First-principles data

triclinic Ba3TiS4F2 [#2] | r2SCAN | modulus of elasticity in shear 12 GPa | tensile modulus 32 GPa